Sr₅Tl₃ intermetallic in No. 69 by HSE06 → density of states within about 0.4 eV of the Fermi level 0.848 states/eV per atom